Calculated properties

At the DD-PBE0 level, NaBaSF (P4/nmm) shows a calculated band gap of 5.31 eV.